We ran r2SCAN+rVV10 on the (10-10) surface of Mg3Se2S (#194) and found that its specific surface energy is 0.7 J/m^2.

When scandium aluminate (#194) is calculated with r2SCAN, the bulk modulus is 213 GPa. In the lab, ScAlO3 (orthorhombic perovskite, Pnma) shows a bulk modulus of 218 GPa (298 K).

When Y3N2F2 (R-3m) is calculated with r2SCAN+D4, the E_f is -2.9 eV atom⁻¹.

We ran r2SCAN+rVV10 on the Ba-Bi compound BaBi (#189) and found that its elastic shear modulus is 15 GPa and its E-modulus is 38 GPa.

We ran r2SCAN+rVV10 on In2Te3S2 (#12) and found that its calculated VBM–CBM gap is 0.9 eV.

When Sc7O2N5 (#71) is calculated with r2SCAN, the magnetic moment per atom is 0.0 μB/atom.

We ran HSE06 on Ag2Au2SiSe4 (#23) and found that its calculated smallest direct gap is 1.88 eV.

When KHI2 (Pmmn) is calculated with r2SCANh, the magnetic moment per atom is 0.0 μB/atom.

When CuSbTeSe (#11) is calculated with HSE06, the E_f is -0.2 eV atom⁻¹.

We ran r2SCAN on CsHf2Zr4Si3Te6 (#12) and found that its magnetic moment per atom is 0.0 μB/atom.

We ran r2SCAN on AcVO4 (actinium vanadium oxide) (#88) and found that its lattice thermal conductivity along the most conductive direction at 600 K (BTE, r2SCAN) is 2.34 W/(m K).

When Zn2WO4 (C2/c) is calculated with r2SCAN+U, the r2SCAN+U BTE 4ph share of heat-carrying phonon scattering at T = 300 K is 23.4 %.

When SrCaScN2 (strontium calcium scandium nitride) (#156) is calculated with r2SCAN, the density is 3.50 g cm⁻³, the energy relative to the most stable decomposition products is 147 meV per atom, the crystal binding energy relative to isolated atoms is 4.70 eV atom⁻¹ and the density of states at the Fermi level is 0.14 per eV per atom.

When P2O (#64) is calculated with rev-vdW-DF2, the atomic volume is 18 A^3/atom.

We ran r2SCAN+U on MgMnGe2O6 (R3) (temperature: 300) (remark: without scattering by spins) and found that its phonon thermal conductivity κ_ph in the direction where it is highest, from the Boltzmann equation with r2SCAN+U at 300 K is 13.38 W/(m K), its orientation-averaged κ_ph at 300 K with all elements monoisotopic (Boltzmann transport, r2SCAN with a Hubbard U correction) is 12.22 W/(m K), its r2SCAN+U phonon thermal conductivity in the a direction at 300 K from Boltzmann transport theory is 13.38 W/(m K), its κ_lat,b (300 K, BTE, r²SCAN+U) is 13.38 W/(m K) and its lattice thermal conductivity along the c axis at 300 K (BTE, r2SCAN+U) is 9.46 W/(m K).

We ran r2SCAN+U+rVV10 on vanadium(III) oxyfluoride (#11) and found that its density is 4.76 g cm⁻³ and its energy relative to the most stable decomposition products is 20 meV per atom. In experiments on VOF (rutile, P42/mnm), the density is 4.41 g/cm³ (X-ray density, X-ray cell).